At the DFT-r2SCAN level, tantalum digermanide in P6222 (under 10 GPa pressure) shows a softest optical mode frequency at q = 0 (negative if unstable) of 84.66 cm^-1.
According to DFT (LDA), LiCaIrH6 in F-43m has a softest optical mode frequency at q = 0 (negative if unstable) of 174.9 cm^-1, an ε_∞ (isotropic average) of 4.538, a mean long-wavelength refractive index of 2.130 and a n_e − n_o of 0.000.